Relaxed structures from a DFT study of S on N's site at the perfect basal screw dislocation in GaN (P63mc)

They can include metastable forms and reference structures, such as a clean host or a free molecule. Learned potentials proposed many of the starting structures, and made any amorphous part.

The defect in the dipole's cell (Ga288N287S, charge +1), relaxed in r2SCAN:
576
Lattice="16.6421 -15.5336 1.5917 16.5744 15.5336 -1.592 0 0 12.7345" pbc="T T T"
N 23.268 7.445 -0.691
Ga 10.371 8.07 -0.629
N 12.211 7.447 -0.473
Ga 21.431 8.097 -0.519
N 21.437 10.047 -0.496
Ga 12.219 10.665 -0.484
N 21.419 4.9 -0.414
Ga 12.222 5.496 -0.416
N 17.74 7.46 -0.408
Ga 15.899 8.092 -0.398
N 15.902 10.041 -0.398
Ga 17.741 10.682 -0.395
Ga 21.361 2.969 -0.267
N 15.906 4.865 -0.315
Ga 17.738 5.512 -0.326
N 17.737 12.632 -0.319
Ga 15.901 13.265 -0.292
N 12.204 2.263 -0.185
N 17.725 2.275 -0.141
Ga 15.889 2.916 -0.148
N 15.924 -0.318 0.136
Ga 17.748 0.329 0.11
N 21.377 -0.326 0.15
Ga 12.238 0.318 0.18
N 3.862 2.275 0.21
Ga 29.753 2.92 0.194
N 17.767 -2.903 0.323
Ga 15.925 -2.268 0.298
N 25.993 2.251 0.348
N 12.245 -2.917 0.389
Ga 21.449 -2.287 0.407
N 10.428 -0.323 0.378
Ga 10.412 -2.266 0.532
Ga 23.289 -4.904 0.63
N 23.281 -2.946 0.605
Ga 7.61 2.902 0.561
N 7.613 4.854 0.612
Ga 26.047 5.502 0.622
N 10.403 -5.496 0.652
N 27.021 -5.51 0.938
Ga 6.7 -4.844 0.937
Ga 24.201 8.094 0.879
N 6.691 -2.891 0.964
Ga 24.209 2.898 1.018
N 24.216 4.845 0.974
Ga 9.444 5.486 0.967
N 9.433 7.444 0.954
Ga 27.034 -2.266 1.084
N 20.501 7.47 1.09
Ga 13.137 8.083 1.127
N 13.14 10.033 1.115
Ga 20.506 10.682 1.113
N 28.86 -2.917 1.213
Ga 4.855 -2.269 1.176
N 9.393 2.249 1.243
N 13.149 4.858 1.199
Ga 20.495 5.529 1.187
N 14.977 7.453 1.193
Ga 18.66 8.101 1.177
N 18.665 10.048 1.188
Ga 14.98 10.674 1.195
N 27.091 -0.309 1.255
Ga 6.646 0.351 1.318
N 18.665 4.873 1.271
Ga 14.982 5.503 1.264
N 14.979 12.624 1.285
Ga 18.662 13.268 1.281
N 4.84 -0.318 1.393
Ga 28.906 0.323 1.413
N 20.479 2.282 1.377
Ga 13.134 2.911 1.397
Ga 18.643 2.924 1.43
N 32.543 -0.318 1.463
Ga 1.156 0.328 1.485
N 14.968 2.27 1.458
N 15.006 -13.262 1.727
N 18.692 -0.312 1.727
Ga 14.995 0.322 1.709
Ga 20.513 0.349 1.74
Ga 18.682 -12.613 1.754
N 13.173 -0.322 1.787
N 28.821 2.268 1.78
Ga 4.796 2.924 1.842
N 18.696 -10.663 1.913
Ga 15.018 -10.028 1.921
N 15.006 -2.909 1.905
Ga 18.688 -2.265 1.906
S 24.303 -0.301 1.903
Ga 27.004 2.942 1.921
N 13.181 -10.671 1.986
Ga 20.532 -10.028 2
N 15.007 -8.079 1.992
Ga 18.691 -7.441 2.008
N 18.695 -5.488 1.998
Ga 15.007 -4.857 1.992
N 20.534 -2.898 2.01
Ga 13.168 -2.271 1.954
Ga 9.444 0.319 1.96
N 6.591 2.243 2.026
N 20.529 -8.08 2.095
Ga 13.169 -7.443 2.059
N 13.17 -5.497 2.074
Ga 20.533 -4.86 2.072
N 9.462 -8.086 2.231
N 9.463 -2.904 2.165
Ga 24.245 -2.557 2.249
N 26.998 4.867 2.172
Ga 6.663 5.485 2.194
Ga 24.236 -7.459 2.302
N 24.242 -5.488 2.272
Ga 9.471 -4.852 2.256
N 7.634 -5.489 2.506
Ga 26.111 -4.91 2.531
Ga 7.64 -2.253 2.546
N 23.27 7.447 2.493
N 26.1 -2.953 2.629
N 10.389 4.85 2.598
Ga 23.273 5.499 2.577
Ga 10.371 8.066 2.567
N 12.212 7.446 2.712
Ga 21.432 8.099 2.667
N 21.437 10.048 2.689
Ga 12.22 10.66 2.705
N 3.924 -2.9 2.767
Ga 29.788 -2.274 2.833
N 7.687 -0.31 2.759
N 23.201 2.259 2.783
Ga 10.377 2.906 2.832
N 21.431 4.886 2.773
Ga 12.222 5.495 2.768
N 17.739 7.459 2.775
Ga 15.899 8.091 2.786
N 15.902 10.041 2.785
Ga 17.741 10.682 2.789
Ga 26.301 0.418 2.933
Ga 21.397 2.943 2.937
N 15.905 4.865 2.869
Ga 17.738 5.511 2.857
N 17.738 12.631 2.865
Ga 15.902 13.265 2.893
N 29.799 -0.322 3.01
Ga 3.905 0.339 3.033
N 12.204 2.263 2.998
N 17.724 2.275 3.041
Ga 15.889 2.916 3.035
N 2.081 -0.316 3.052
Ga 31.627 0.324 3.076
N 17.76 -13.26 3.324
Ga 15.932 -12.616 3.334
N 15.925 -0.318 3.316
Ga 17.749 0.329 3.289
N 21.435 -0.315 3.406
Ga 12.237 0.318 3.363
N 3.862 2.275 3.393
Ga 29.755 2.919 3.384
N 15.938 -10.668 3.5
Ga 17.774 -10.026 3.511
N 17.767 -2.903 3.503
Ga 15.925 -2.268 3.48
N 26.05 2.282 3.544
N 21.463 -10.658 3.594
Ga 12.261 -10.023 3.601
N 17.769 -8.076 3.593
Ga 15.93 -7.441 3.584
N 15.931 -5.492 3.586
Ga 17.768 -4.855 3.581
N 12.244 -2.917 3.571
Ga 21.455 -2.274 3.607
N 10.428 -0.323 3.561
N 12.241 -8.078 3.659
Ga 21.457 -7.458 3.702
N 21.456 -5.503 3.681
Ga 12.243 -4.862 3.671
Ga 10.412 -2.266 3.715
Ga 23.18 0.439 3.684
Ga 7.609 2.901 3.745
Ga 10.4 -7.443 3.808
N 10.403 -5.495 3.834
N 23.28 -2.942 3.847
N 7.612 4.853 3.796
Ga 26.065 5.508 3.812
N 23.301 -8.09 3.874
Ga 23.293 -4.905 3.867
N 27.022 -5.515 4.143
Ga 6.701 -4.843 4.121
N 6.691 -2.891 4.148
N 9.433 7.435 4.142
Ga 24.204 8.093 4.064
Ga 24.247 2.943 4.208
N 24.234 4.872 4.161
Ga 9.444 5.482 4.152
Ga 27.034 -2.289 4.273
N 20.501 7.465 4.272
Ga 13.138 8.083 4.312
N 13.142 10.033 4.302
Ga 20.506 10.683 4.297
N 28.861 -2.923 4.398
Ga 4.856 -2.269 4.359
N 9.392 2.249 4.426
N 13.148 4.859 4.384
Ga 14.981 5.503 4.447
Ga 20.498 5.52 4.368
N 14.977 7.453 4.378
Ga 18.661 8.098 4.36
N 18.665 10.047 4.371
Ga 14.981 10.672 4.38
N 27.091 -0.338 4.488
Ga 6.645 0.35 4.502
N 18.664 4.874 4.455
N 14.98 12.622 4.469
Ga 18.662 13.268 4.465
N 4.839 -0.319 4.576
Ga 28.906 0.319 4.639
N 14.967 2.27 4.641
N 20.462 2.274 4.563
Ga 13.133 2.911 4.581
Ga 18.637 2.926 4.613
N 32.544 -0.319 4.651
Ga 1.157 0.328 4.67
N 15.008 -13.262 4.912
Ga 18.682 -12.613 4.938
N 18.665 -0.32 4.913
Ga 14.994 0.322 4.89
Ga 20.471 0.34 4.939
N 13.172 -0.323 4.969
N 28.832 2.263 4.972
Ga 4.795 2.924 5.025
N 18.696 -10.662 5.097
Ga 15.018 -10.028 5.106
N 15.006 -2.909 5.087
Ga 13.167 -2.271 5.136
Ga 18.682 -2.271 5.091
Ga 9.444 0.319 5.143
Ga 27.018 2.927 5.148
N 13.18 -10.67 5.171
Ga 20.533 -10.026 5.185
N 15.008 -8.079 5.176
Ga 13.169 -7.442 5.244
Ga 18.691 -7.441 5.193
N 18.692 -5.49 5.182
Ga 15.007 -4.858 5.176
N 20.524 -2.904 5.193
N 24.296 -0.318 5.226
N 6.591 2.243 5.21
N 20.53 -8.077 5.281
N 13.17 -5.496 5.257
Ga 20.529 -4.86 5.257
N 9.463 -2.904 5.348
N 9.468 -8.082 5.416
Ga 9.472 -4.852 5.44
Ga 24.25 -2.273 5.427
N 27.003 4.861 5.365
Ga 6.662 5.483 5.379
Ga 24.239 -7.466 5.492
N 24.247 -5.509 5.466
N 7.635 -5.49 5.69
Ga 26.083 -4.87 5.715
Ga 7.641 -2.254 5.729
N 23.269 7.45 5.677
Ga 10.368 8.077 5.747
N 26.07 -2.911 5.812
N 10.389 4.849 5.783
Ga 23.27 5.503 5.762
Ga 21.431 8.099 5.849
N 7.687 -0.311 5.942
N 23.196 2.224 5.908
N 12.208 7.449 5.896
N 21.437 10.048 5.872
Ga 12.213 10.664 5.888
N 3.924 -2.9 5.951
Ga 29.789 -2.279 6.022
Ga 10.377 2.905 6.017
N 21.433 4.876 5.954
Ga 12.22 5.498 5.951
Ga 17.737 5.512 6.04
N 17.739 7.459 5.959
Ga 15.899 8.091 5.97
N 15.903 10.041 5.97
Ga 17.742 10.681 5.972
N 17.738 12.631 6.049
Ga 26.064 0.327 6.057
Ga 21.399 2.928 6.11
N 15.904 4.866 6.053
Ga 15.902 13.264 6.078
N 2.081 -0.316 6.236
N 29.808 -0.33 6.207
Ga 3.905 0.339 6.217
N 12.203 2.262 6.182
N 17.718 2.275 6.225
Ga 15.885 2.917 6.218
Ga 31.63 0.322 6.266
N 17.761 -13.259 6.509
Ga 15.932 -12.617 6.52
N 15.917 -0.319 6.502
Ga 12.236 0.317 6.545
Ga 17.737 0.329 6.476
N 21.442 -0.323 6.565
N 3.862 2.274 6.577
Ga 29.759 2.917 6.575
N 15.938 -10.668 6.685
Ga 17.774 -10.026 6.695
N 17.762 -2.906 6.689
Ga 15.922 -2.269 6.665
N 10.427 -0.323 6.744
Ga 23.251 0.337 6.676
N 26.006 2.251 6.715
N 21.462 -10.659 6.777
Ga 12.263 -10.025 6.789
N 12.241 -8.079 6.843
N 17.769 -8.076 6.777
Ga 15.929 -7.442 6.768
N 15.93 -5.493 6.769
Ga 17.766 -4.857 6.765
N 12.244 -2.917 6.755
Ga 21.454 -2.278 6.786
Ga 21.463 -7.448 6.886
N 21.467 -5.493 6.863
Ga 12.243 -4.862 6.855
Ga 10.412 -2.267 6.898
Ga 7.61 2.901 6.929
Ga 10.402 -7.443 6.995
N 10.404 -5.495 7.019
Ga 23.304 -4.859 7.029
N 23.293 -2.9 6.999
N 7.614 4.851 6.979
Ga 26.054 5.5 6.996
N 23.3 -8.095 7.06
Ga 24.203 8.094 7.247
N 27.014 -5.501 7.318
Ga 6.701 -4.843 7.304
N 6.692 -2.891 7.332
N 24.221 4.852 7.338
Ga 9.444 5.487 7.335
N 9.431 7.442 7.323
Ga 27.027 -2.273 7.45
Ga 24.217 2.91 7.369
Ga 4.856 -2.269 7.543
Ga 20.498 5.517 7.547
N 20.501 7.463 7.454
Ga 13.136 8.085 7.495
Ga 18.661 8.098 7.543
N 13.139 10.035 7.484
Ga 20.506 10.683 7.48
N 28.855 -2.92 7.582
N 27.046 -0.326 7.621
N 9.393 2.248 7.611
N 13.146 4.86 7.566
N 18.663 4.874 7.637
Ga 14.98 5.504 7.631
N 14.976 7.454 7.561
N 18.666 10.046 7.555
Ga 14.978 10.674 7.563
Ga 18.663 13.268 7.648
Ga 6.646 0.35 7.685
N 20.462 2.274 7.739
N 14.976 12.624 7.652
N 4.841 -0.319 7.76
N 32.546 -0.32 7.838
Ga 28.861 0.318 7.801
N 14.964 2.271 7.824
Ga 13.131 2.913 7.764
Ga 18.637 2.926 7.792
Ga 1.157 0.328 7.855
N 15.011 -13.264 8.099
Ga 18.682 -12.612 8.122
N 18.672 -0.318 8.089
Ga 14.986 0.323 8.073
Ga 20.487 0.34 8.095
N 13.167 -0.323 8.153
N 28.815 2.263 8.15
Ga 4.796 2.924 8.208
N 18.697 -10.662 8.281
Ga 15.019 -10.029 8.291
N 15.003 -2.91 8.271
Ga 13.165 -2.271 8.32
Ga 18.682 -2.27 8.272
Ga 9.445 0.319 8.327
Ga 26.991 2.911 8.314
N 13.183 -10.673 8.357
Ga 20.534 -10.024 8.367
N 15.007 -8.08 8.36
Ga 13.169 -7.444 8.429
Ga 18.692 -7.442 8.375
N 13.169 -5.498 8.442
N 18.694 -5.491 8.365
Ga 15.005 -4.859 8.359
Ga 20.532 -4.861 8.437
N 20.522 -2.906 8.375
N 24.306 -0.323 8.351
N 6.591 2.243 8.393
N 20.532 -8.074 8.462
N 9.463 -2.903 8.532
N 26.995 4.851 8.546
N 9.464 -8.087 8.6
N 24.243 -5.496 8.638
Ga 9.472 -4.851 8.624
Ga 24.248 -2.27 8.598
Ga 6.662 5.483 8.56
Ga 24.236 -7.455 8.67
N 7.635 -5.489 8.874
Ga 26.081 -4.862 8.896
Ga 7.641 -2.254 8.913
Ga 23.268 5.501 8.939
N 23.268 7.449 8.858
Ga 10.367 8.081 8.928
N 26.069 -2.906 8.995
N 10.389 4.849 8.965
Ga 21.431 8.099 9.03
N 3.924 -2.9 9.134
N 7.688 -0.311 9.126
N 23.192 2.246 9.083
N 21.428 4.88 9.138
Ga 12.219 5.499 9.135
N 12.207 7.451 9.079
N 17.739 7.46 9.141
N 21.437 10.048 9.055
Ga 12.213 10.666 9.07
Ga 29.783 -2.274 9.201
Ga 26.058 0.317 9.216
Ga 10.377 2.905 9.2
N 15.903 4.866 9.235
Ga 17.736 5.513 9.222
Ga 15.898 8.092 9.152
N 15.903 10.041 9.152
Ga 17.741 10.682 9.155
N 17.738 12.631 9.231
Ga 21.391 2.935 9.286
Ga 15.902 13.265 9.258
N 2.084 -0.316 9.419
N 29.789 -0.324 9.374
Ga 3.907 0.339 9.401
Ga 31.617 0.322 9.442
N 12.204 2.262 9.367
N 17.715 2.275 9.404
Ga 15.883 2.918 9.4
Ga 17.729 0.329 9.647
N 17.761 -13.259 9.693
Ga 15.933 -12.617 9.705
N 15.911 -0.32 9.681
N 21.431 -0.319 9.734
Ga 12.237 0.318 9.731
Ga 23.234 0.355 9.74
Ga 15.921 -2.269 9.847
N 3.863 2.275 9.761
Ga 29.748 2.915 9.752
N 15.938 -10.669 9.87
Ga 17.774 -10.026 9.878
Ga 17.765 -4.858 9.946
N 12.244 -2.917 9.94
N 17.76 -2.907 9.869
N 10.428 -0.323 9.929
N 25.999 2.247 9.898
N 21.463 -10.659 9.959
Ga 12.255 -10.03 9.971
N 12.239 -8.083 10.027
N 17.769 -8.077 9.96
Ga 15.929 -7.443 9.952
N 15.929 -5.494 9.953
N 21.467 -5.494 10.045
Ga 12.243 -4.862 10.039
Ga 21.452 -2.278 9.963
Ga 21.463 -7.449 10.068
Ga 10.412 -2.267 10.083
Ga 7.61 2.902 10.112
N 23.3 -8.095 10.238
Ga 10.4 -7.444 10.177
N 10.403 -5.496 10.203
Ga 23.304 -4.857 10.203
N 23.291 -2.897 10.178
N 7.613 4.853 10.163
Ga 26.054 5.502 10.175
Ga 24.201 8.091 10.431
N 27.013 -5.496 10.5
Ga 6.701 -4.844 10.488
N 6.692 -2.891 10.515
Ga 24.22 2.929 10.531
N 24.22 4.865 10.518
Ga 9.444 5.483 10.517
N 9.432 7.437 10.503
Ga 27.025 -2.271 10.631
N 20.5 7.469 10.636
Ga 4.856 -2.269 10.727
N 13.148 4.859 10.749
Ga 20.492 5.527 10.726
N 14.977 7.454 10.744
Ga 13.138 8.085 10.677
Ga 18.659 8.1 10.726
N 13.142 10.035 10.665
N 18.665 10.048 10.738
Ga 14.981 10.674 10.745
Ga 20.506 10.683 10.664
N 28.853 -2.918 10.766
N 27.044 -0.324 10.799
N 9.393 2.249 10.794
N 18.66 4.876 10.819
Ga 14.981 5.503 10.815
N 14.98 12.624 10.835
Ga 18.662 13.268 10.831
N 4.841 -0.319 10.944
Ga 6.647 0.351 10.869
N 20.454 2.28 10.919
Ga 13.134 2.912 10.948
N 32.546 -0.319 11.012
Ga 1.157 0.328 11.034
Ga 28.861 0.319 10.977
N 14.968 2.271 11.01
Ga 18.627 2.93 10.972
Ga 20.441 0.343 11.246
N 15.003 -13.263 11.28
Ga 18.683 -12.613 11.306
N 13.173 -0.322 11.338
N 18.647 -0.323 11.262
Ga 14.994 0.322 11.26
N 28.81 2.264 11.334
Ga 4.796 2.925 11.392
N 13.179 -10.674 11.54
N 18.697 -10.662 11.464
Ga 15.016 -10.029 11.474
Ga 20.533 -10.026 11.549
N 15.007 -8.08 11.544
N 18.69 -5.491 11.548
Ga 15.006 -4.858 11.543
N 15.006 -2.909 11.457
Ga 13.167 -2.271 11.505
Ga 18.678 -2.274 11.452
N 24.299 -0.306 11.482
Ga 9.445 0.32 11.511
Ga 26.987 2.915 11.489
N 20.53 -8.077 11.643
Ga 13.167 -7.445 11.611
Ga 18.69 -7.442 11.558
N 13.169 -5.498 11.625
Ga 20.527 -4.864 11.616
N 20.52 -2.909 11.553
N 6.591 2.243 11.577
N 9.463 -2.904 11.716
N 26.993 4.852 11.728
Ga 6.663 5.485 11.744
N 9.465 -8.086 11.783
Ga 24.239 -7.464 11.847
N 24.248 -5.507 11.81
Ga 9.471 -4.853 11.808
Ga 24.242 -2.261 11.774
N 7.634 -5.491 12.057
Ga 26.08 -4.858 12.078
Ga 7.641 -2.254 12.097
N 10.389 4.85 12.15
Ga 23.268 5.496 12.126
N 26.064 -2.895 12.185
N 23.176 2.319 12.246
N 3.924 -2.9 12.318
N 7.688 -0.311 12.31
Ga 29.788 -2.275 12.38
Ga 26.068 0.336 12.387
Ga 10.378 2.906 12.384
N 29.806 -0.325 12.543
N 2.081 -0.315 12.602
Ga 3.905 0.34 12.584
Ga 31.629 0.324 12.619
Ga 23.075 0.455 12.67
N 17.76 -13.26 12.875
Ga 15.931 -12.616 12.885
N 15.938 -10.668 13.051
N 21.463 -10.657 13.144
Ga 17.774 -10.026 13.062
N 17.769 -8.076 13.144
Ga 15.93 -7.442 13.135
N 15.932 -5.492 13.137
Ga 17.768 -4.855 13.132
Ga 12.253 -10.029 13.153
N 12.238 -8.082 13.21
N 21.452 -5.506 13.228
Ga 12.243 -4.862 13.222
Ga 21.456 -7.459 13.251
N 23.301 -8.09 13.422
Ga 10.399 -7.444 13.36
